| formula | symmetry | theory | result |
|---|---|---|---|
| Hg3ZnSe2Te2 | R3m | DFT (PBEsol) | mass density 7.449 g/cm^3; average distance from each atom to its closest neighbor 2.649 Å; a-axis lattice constant 4.398 Å; c-axis length 43.13 Å; mean Hg-site bond distance (CN = 4) 2.710 Å |
| MgZrCd | #129 | DFT (r2SCAN) | mass density 5.820 g/cm^3; average distance from each atom to its closest neighbor 3.038 Å; a-axis lattice constant 3.204 Å; c-axis length 12.67 Å; mean Cd-site bond distance (CN = 12) 3.112 Å |
| NiCu$_4$Ag$_4$ | #139 | DFT (r2SCAN) | mass density 9.846 g/cm^3; average distance from each atom to its closest neighbor 2.615 Å; a-axis lattice constant 8.219 Å; c-axis length 3.717 Å; mean Ni-site bond distance (CN = 12) 2.727 Å |
| LiIn$_3$ | #221 | DFT (PBEsol) | mass density 6.525 g/cm^3; average distance from each atom to its closest neighbor 3.162 Å; a-axis lattice constant 4.472 Å; mean Li-site bond distance (CN = 12) 3.162 Å |